Simulation summary

Formula  Space group  Functional  Maximum on-site magnetic moment [μB]  Magnetisation μ0M [T]  Magnitude of the spin polarisation of the Fermi-level density of states [%]  Energy gain of the FM state over the most stable alternative spin configuration [meV per magnetic atom]
TiCoRh2 intermetallic  P4/mmm, no. 123  DFT-r2SCAN  2.11  0.52  47  39